compound & symmetry & theory & mean separation ⟨d⟩ between tellurium and its 2 closest neighbors [Å] & mean separation ⟨d⟩ between selenium and its 2 closest neighbors [Å] \\
\hline
ordered BaGa$_2$Te$_{2.5}$Se$_{1.5}$ & Pm & HSE06 hybrid DFT & 2.633 & 2.439 \\